compound, space group, system, method, remark, result
ordered Mn3Al0.25Ga0.75, "Im-3m, No. 229", -, PBEsol, -, mass per unit volume 8.066 g/cm3; mean distance to the closest neighbouring atom 2.534 Å; a-axis length 7.170 Å; Ga–neighbour distance averaged over the 12 closest atoms 2.535 Å; Al–neighbour distance averaged over the 12 closest atoms 2.536 Å
ScHfIrCo, F-43m, "(110) surface, 4.5 Å film", PBEsol, -, electron work function 3.87 eV
Au3Ag2, I4/mmm, -, r2SCAN+SOC, doubtful: it includes the strain energy of another functional's geometry, heat of formation -0.06 eV per atom
FeCoNi4, Pmm2, -, HISS, -, calculated band gap 0.00 eV